At the r²SCAN+rVV10 with HSE06 band edges level, Pm-3m NiAl(110) on P-3m1 La2O3(01-11) (remark: this method failed a lab check: a barrier's change between two metals on one substrate) shows an electron barrier height of 1.95 eV and a hole barrier height of 3.32 eV. According to r²SCAN+rVV10, TaSi2 (0001) [P6422] grown on NdGa2 (0001) [P6/mmm] has a work of separation per unit area of 2.96 J m⁻², a shortest distance across the interface of 2.78 angstrom and a V_CPD of 0.81 eV. According to r2SCAN, interstitial oxygen segregated at the NiGe(101)/Ge(111) interface (areal density 1.79 × 10¹⁴ cm⁻²) (remark: another sort of site lies lower; the Fermi level reaches a band edge; an idealized interface; this method failed its lab check) has an electron Schottky barrier height of 0.32 eV and a ΦBp of 0.04 eV. At the r2SCAN level, a crystalline Ti3Mo gate on a-Al2O3, with 7 O/nm² at the interface (remark: a learned potential made the glass; this method failed its lab check) shows an effective work function of the metal on the dielectric of 3.874 eV. According to r²SCAN+rVV10 with HSE06 band edges, monolayer SnS on Ga(010) (remark: the sheet didn't stay whole; this method failed a lab check: a barrier's change between two contacts, against spectra) has an electron barrier height of 0.883 eV and a hole barrier height of 1.255 eV. At the r²SCAN+rVV10 with HSE06 band edges level, LaRh2 (100) [Fd-3m] on a Zn3P2 (001) [P42/nmc] substrate (remark: this method failed a lab check: a barrier's change between two metals on one substrate) shows an electron barrier height of 0.65 eV and a hole barrier height of 0.52 eV. At the HSE06 level, interstitial Na at the SiO2/Si0.75Ge0.25(001) interface (areal density 1.66 × 10¹⁴ cm⁻²) (remark: energies inside the insulator are largely the cost of charging the slab; a lone dopant may differ; an idealized interface; this method failed its lab check) shows an interstitial energy in the Si0.75Ge0.25 interior with respect to the main interface site of 2.08 eV and a ΔE (main interface site → interfacial interstitial site) of 0.00 eV. At the HSE06 + spin-orbit coupling level, the In0.3125Ga0.6875As0.5625Sb0.4375/InAs interface, coherently strained to (001)-oriented InAs shows a barrier height for electrons going from the first layer to the second layer of -0.331 eV, a barrier height for holes going from the first layer to the second layer of 0.416 eV, a computed bandgap of the first layer of 0.215 eV and a computed bandgap of the second layer of 0.300 eV. According to r²SCAN+rVV10, YMg (111) [Pm-3m] grown on MgB9N (0001) [R-3m] (remark: this method failed a lab check: work of separation) has a work of separation per unit area of 3.27 J m⁻². At the r²SCAN with hybrid band edges level, the a-Be0.8Si0.2O1.2–GaN interface (remark: a learned potential made the glass) shows a valence band offset (VBO, barrier for holes) of 1.819 eV. According to r2SCAN, the CdTe (001)/Ti3SiC2 interface has an interfacial energy of -0.83 J m⁻². According to r2SCAN, the CdS (0001)/AuCu interface has an interfacial energy of 0.75 J m⁻².